{"formula": "HCO on Si-terminated tetragonal WSi₂(112)", "xc": "rev-vdW-DF2", "remark": "this method missed its lab check", "formation energy w.r.t. CH₄(g) + H₂O(g) + H₂(g) [eV]": 1.21}
{"formula": "SiH₂ on the mixed nickel/silicon-terminated NiSi (111) surface", "xc": "rev-vdW-DF2", "remark": "this method missed its lab check", "formation energy relative to SiH₄(g) and H₂(g) [eV]": -0.71}
{"formula": "Al₂O₃/GaN(0001) interface with a nearby oxygen vacancy", "case": "2.7 Å from the Ga-face GaN (0001) interface (interface 1) into the amorphous Al₂O₃, bonded to 3 Al, EF at the GaN VBM, O₂-molecule reservoir", "xc": "HISS", "remark": "one site in one model; a nearby site is lower; a lower state of another sort isn't counted; not checked against measurements", "formation energy, charge state 0 [eV]": 6.86}
{"formula": "PF2 adsorbed on Si-terminated Mo3Si(110)", "xc": "RPBE//rev-vdW-DF2", "remark": "the same calculation in rev-vdW-DF2 missed its lab check", "formation energy w.r.t. HF(g) + PH₃(g) + H₂(g) [eV]": -1.07}